Simulation summary

- WS4 (space group C2): HSE06 hybrid DFT calculated band-gap energy 1.88 eV
- Ga4BaAs4O13 (space group I-4): r2SCAN meta-GGA mh* along the heaviest direction 15.41 m_e, energy separation between the highest and second-highest valence bands at the VBM k-point 0.26 eV, smallest splitting between the lowest and next conduction bands near the conduction band minimum 0.53 eV, smallest energy separation to the next band among states near the valence band maximum 0.00 eV, energy of the lowest opposite-spin conduction state above the conduction band minimum 0.00 eV, energy separation between the VBM and the opposite-spin valence band edge 0.00 eV
- NbO(AsO4) (space group P4/n): r2SCAN meta-GGA magnetic moment per atom 0.00 Bohr magnetons per atom
- Hg3SbO2F6 (space group R-3m): r2SCAN+rVV10 width of the transparency window above the lowest plasmon 2.25 eV, width of the photon-energy interval showing hyperbolic behaviour 0.73 eV, metric chroma (C*) 14, lightness L* 22, CIELAB a* 8, CIELAB b* -11
- Re3Mo3Si2B (space group P-62m): r2SCAN meta-GGA mass density 12.70 g/cm^3, E_hull (compound itself excluded from the hull) 71 meV atom⁻¹, E_coh per atom 6.37 eV/atom, electronic DOS g(EF) 0.87 per eV per atom
- CrLi2F4 (space group C2/m): r2SCAN+U (remark: the magnetic order is undecided) largest local moment 3.07 Bohr magnetons, magnetic polarization J 0.60 T, E(lowest non-FM order) − E(FM) 0.0 meV per magnetic atom
- Mg3Sb2 (space group P-3m1), temperature: 300: Boltzmann equation in PET-MAD, on a structure that the potential relaxed and DFT didn't coherence (tunnelling) conductivity normalised to total κL at 300 K (BTE, MLIP force constants) 10 %, Γ_4ph/Γ_total of heat-carrying modes (300 K, BTE, ML potential) 13 %, MFP below which phonons contribute 50% of κ_lat at 300 K (ML potential, BTE) 7.7 nm
- SnAu2Lu2 (space group P4/mbm): r2SCAN meta-GGA magnetic moment per atom 0.00 Bohr magnetons per atom